DFT results

N on O's site with added F near the interface of amorphous SiO2 on amorphous InGaZnO4 (model 2) (6.4 Å into the amorphous InGaZnO4 from interface 1) was studied in HSE06 (remark: one site in one model; includes a wider rearrangement of the stack; not checked against measurements), where its F binding energy at fixed charge state q = +2 (free-atom reference, positive = bound) equals 2.91 eV and its F binding energy at fixed charge state q = 0 (free-atom reference, positive = bound) equals 2.98 eV. Within r2SCAN, V_O–F complex near the a-HfO$_{2}$/a-InGaZn$_{4}$O$_{7}$ interface (0.9 Å into the amorphous InGaZn4O7 from interface 2) (remark: one site in one model; a nearby site is lower; a lower state of another sort isn't counted; a lower structure may be missing; not checked against measurements) is found to have a binding energy E$_{b}$ referenced to an isolated F atom, positive for a bound state, for the Fermi level at the valence band maximum of amorphous InGaZn$_{4}$O$_{7}$ of 5.36 eV.